{"formula": "La2Ag2SiGa", "sg": "P3m1, no. 156", "xc": "hybrid DFT (HSE06)", "DOS near EF (about ±0.2 eV) [states/eV per atom]": 0.540}
{"formula": "Pb3Zn2Se5", "sg": "R3m, no. 160", "xc": "r2SCAN+rVV10", "lattice parameter a [Å]": 4.145, "unit cell dimension c [Å]": 54.66, "calculated density [g/cc]": 7.028, "⟨dNN⟩ [Å]": 2.627, "minimum distance from Pb to its nearest neighbors [Å]": 2.853, "longest Pb bond length in the first coordination shell [Å]": 2.881}